Calculations on ordered In0.5Al0.5Te in No. 166 with DFT-HSE06 yield a density of electronic states g(E) within roughly 0.2 eV on either side of the Fermi level of 0.132 states/eV per atom. Calculations on SrNiAgSi in R3m with DFT-HSE06 yield a density of electronic states g(E) within roughly 0.2 eV on either side of the Fermi level of 0.339 states/eV per atom and an average vF of 7.354 10⁵ m/s. Calculations on CoCuNi2Sn4 in No. 156 (+2.25% [0001]/[11-20] shear strain) with DFT-HSE06 yield a density of electronic states g(E) within roughly 0.2 eV on either side of the Fermi level of 0.417 states/eV per atom, a strain energy of 2.060 meV/atom and a tangential stress of 1.685 GPa. Calculations on FeIrSr in No. 74 with AM05 yield a density of electronic states g(E) within roughly 0.2 eV on either side of the Fermi level of 0.906 states/eV per atom, a degree of spin polarisation around EF of -56.92 % and a max. atomic spin moment ms of 2.622 μB. With DFT-PBEsol, we obtain for O3Ru2 in No. 12 a density of electronic states g(E) within roughly 0.2 eV on either side of the Fermi level of 0.436 states/eV per atom. Calculations on Ca2Ge3MgPt4 in No. 115 ((110) plane strained biaxially by -3%) with TM yield a density of electronic states g(E) within roughly 0.2 eV on either side of the Fermi level of 0.457 states/eV per atom. With DFT-PBEsol, we obtain for Pd4Cu3Ge in I4/mmm (+2.4% biaxial strain in the (001) plane) a density of electronic states g(E) within roughly 0.2 eV on either side of the Fermi level of 0.331 states/eV per atom, a strain energy of 8.780 meV/atom and a mean in-plane stress σ∥ (positive = tensile) of 4.573 GPa. With DFT-PBEsol, we obtain for Ag2Se4SnSr in No. 121 a density of electronic states g(E) within roughly 0.2 eV on either side of the Fermi level of 0.048 states/eV per atom. Calculations on C4TaWZr2 in No. 166 with WC yield a density of electronic states g(E) within roughly 0.2 eV on either side of the Fermi level of 0.305 states/eV per atom. Calculations on Cu4Ir in No. 71 (lattice parameters set to IrNi4 values) with DFT-r2SCAN yield a density of electronic states g(E) within roughly 0.2 eV on either side of the Fermi level of 0.634 states/eV per atom. Calculations on PtW3 in No. 223 (lattice parameters set to V3Pt values) with WC (remark: doubtful) yield a density of electronic states g(E) within roughly 0.2 eV on either side of the Fermi level of 0.794 states/eV per atom. With OFR2, we obtain for W3Mo2Ru5 in P4/mmm a density of electronic states g(E) within roughly 0.2 eV on either side of the Fermi level of 0.999 states/eV per atom.